Computed values

We ran LDA on Ga substituting for Zn (site 1 of 2) in Ag6Zn6Sn in C2/m (1 in 12) (remark: doubtful: it includes the strain energy of another functional's geometry) and found that its ΔE_sub is 0.2 eV.

We ran PBEsol+D3(BJ) on a (10-10)-oriented surface of hexagonal cesium magnesium tribromide (CsMgBr3) in #194 (19.6 Å thick film) and found that its surface energy is 0.3 J/m2.

When Ba4LaSn3O12 in Im-3m is calculated with HSE06, the electronic DOS in a window of about ±0.4 eV centered on the Fermi energy is 0.591 states/eV per atom.

We ran HSE06 on a neutral iodine-on-mercury antisite in orthorhombic KHgC2N2I in #63 (periodic cell with 28 atoms) (remark: doubtful: a missing or small moment may come from starting with too little spin, or none) and found that its theoretical largest gap near E_F is 3.696 eV, its M_tot per cell is 0.000 μ_B and its maximum local spin moment is 0.000 μ_B.

When a copper-on-silicon substitution in hexagonal yttrium disilicide (1 out of 16) is calculated with HSE06, the electronic DOS in a window of about ±0.4 eV centered on the Fermi energy is 0.403 states/eV per atom.

We ran PBEsol on a neutral titanium-on-indium antisite in hexagonal MgTi4InC2 in #187 (periodic cell with 32 atoms) and found that its electronic DOS in a window of about ±0.4 eV centered on the Fermi energy is 0.728 states/eV per atom.

We ran PBEsol on a neutral Pt-on-Zn antisite in HfRhPtZn in I-4m2 (32-atom cell, from the pure elements) and found that its formation enthalpy is -0.2 eV.

When a neutral calcium vacancy in cubic CaLa2O4 in #227 (periodic cell with 28 atoms) is calculated with HSE06 (remark: doubtful: the run may have ended in a false, metastable or unconverged electronic or spin state), the theoretical largest gap near E_F is 4.353 eV, the theoretical gap between the highest occupied and lowest unoccupied levels is 0.000 eV and the maximum local spin moment is 0.350 μ_B.